MACE-MPA-0 (machine-learned potential) gives Al₂TaTi (space group Pmmm) a bulk modulus of 156 GPa.